First-principles data

| Compound | Space group | System | Method | Remark | Lattice thermal conductivity at 300 K (1e21 defects/cm³) [W/(m K)] |
|---|---|---|---|---|---|
| cubic BAs | #216 | substitutional Cr on the B site, charge +1, 2 unpaired electrons, no free-carrier scattering | PBEsol (partly with r2SCAN force constants) + T-matrix and Boltzmann transport | the same calculation in r2SCAN missed its lab check on dopants that give free carriers; leaves out scattering by the defect's spin or reorientation; rough, as it's largely extrapolated to long waves; from a small supercell, whose images affect the defect strongly | 38.9 |